monoclinic Ge5 Ni4 Pt4 Si3 in Cm, monoclinic by HISS → density of states within about 0.4 eV of the Fermi level 0.227 states/eV per atom